Calculated properties

Task: estimate the r²SCAN+rVV10 result for a Se_Te center in alpha-arsenic telluride (space group No. 12) (at the 4i position with 3 As nearest neighbours at 2.80 Å on average).
Answer: Bader charge of the Se atom in charge state 0 -0.44 e